Calculated properties

crystal & symmetry & system & functional & remark & result & lab value \\
\hline
AgAlTi2O6 & P4/mmm & - & DFT-PBE & - & calculated band gap 0.00 eV & - \\
TaSbO5 & No. 6 & - & revTPSS & - & mean electron effective mass 0.47 m_e & - \\
InAlO3 & No. 146 & +0.75% biaxial strain in the (0001) plane & DFT-PBEsol & - & volume 11.0 Å³/atom & - \\
wurtzite boron monophosphide & No. 186 & - & HSE06+D3(BJ) & - & calculated band gap 1.70 eV & BP (adamantine, F-43m): band gap = 2.0 eV (300 K) \\
La2PbSnO6 & R-3 & - & SevenNet-l3i5 (machine-learned potential) & without LO-TO splitting & highest zone-center phonon frequency 565 cm-1 & - \\
Ca2V2O5 & No. 55 & +1.2% uniaxial strain along [100] & DFT-PBE & not the ground state & net magnetic moment 0.40 μB/atom & - \\
BeHgS2 & R3m & - & revPBE+D3(BJ) & - & hole mass (harmonic mean over directions) 0.375 m_e & - \\
SbFeNAs & No. 160 & - & PBE+D3(BJ) & doubtful & density 7.356 g/cm³; mean distance to the nearest neighbour 2.317 Å; lattice constant a 3.078 Å; lattice constant c 21.99 Å; mean distance from the Fe site to its 3 nearest neighbours 1.863 Å & - \\
MgGe2O5 & No. 2 & - & DFT-r2SCAN & - & formation energy -2.16 eV/atom & - \\
ZrPtS4 & No. 10 & - & DFT-PBE & - & mean electron effective mass 0.43 m_e & - \\
alpha-tungstia & No. 129 & - & DFT-PBEsol & - & bulk modulus 187 GPa & WO3 (P21/c): bulk modulus = 27 GPa \\
Hf3TiN4 & No. 221 & - & DFT-r2SCAN & - & volume 11.1 Å³/atom & - \\